{"formula": "amorphous In₃GaZn₂O₈ capped with amorphous HfO₂", "case": "Zn atom (bonded to 4 O at 1.88 to 2.03 Å; 1.3 Å into the amorphous HfO2 from the interface) in a stack", "xc": "HSE", "remark": "one small model of the interface", "zinc partial atomic charge (IAO scheme, ground state) [e]": 1.52}
{"formula": "amorphous Al2O3 on amorphous In3GaZn2O8", "case": "Zn atom (bonded to 5 O at 1.95 to 2.22 Å; 2.0 Å into the amorphous In3GaZn2O8 from the interface) in a stack", "xc": "HSE", "remark": "one small model of the interface", "zinc partial atomic charge (IAO scheme, ground state) [e]": 1.52}